DFT results

* tetragonal Co1 Ge2 Ru1 Y1 in I-4m2: OFR2 volume 16 A^3/atom
* rhombohedral Ag2 Ga1 La4 Pb1 in R-3m, ε_[11-20] = +2.4%, uniaxial: PBEsol volume 28 A^3/atom
* orthorhombic B1 P1 Ru2 Sc1 in Cmcm: HSE06 formation enthalpy -0.8 eV/atom
* rhombohedral Cu6 Pb1 in R-3m: WC DOS within ~0.2 eV of EF 0.296 states/eV per atom
* rhombohedral Bi2 Mg1 Sn2 in R-3m: HSE06 (remark: without LO-TO splitting) highest phonon wavenumber at q = 0 (without LO–TO splitting) 157 1/cm
* rhombohedral Cu1 Lu1 O2 in R-3m: PBEsol (remark: doubtful) hole eff. mass (directional harmonic avg.) 1.382 mₑ
* La2Zn5Al3 in P-4m2, at 1.5 GPa: r2SCAN+SOC (remark: doubtful) DOS within ~0.2 eV of EF 0.364 states/eV per atom
* tetragonal Ga7 N2 P5 in I-4m2, uniaxially strained by +2.25% along [001], zero transverse strain: r²SCAN hole eff. mass (directional harmonic avg.) 0.206 mₑ, elastic strain energy 4.347 meV/atom, uniaxial tensile stress (negative in compression) 3.515 GPa
* monoclinic Hg2 Mg1 S3 in Cc, ε_[010] = +1.2%, uniaxial: PBEsol+D3(BJ) computed Eg^dir 0.800 eV
* rhombohedral ordered AlP0.8As0.2 in R-3m: r²SCAN DOS within ~0.2 eV of EF 0.259 states/eV per atom
* HfTiSi2C4 in P3m1: PBEsol volume 12 A^3/atom
* La2NiLiSi4 in Amm2: PBEsol formation enthalpy -0.7 eV/atom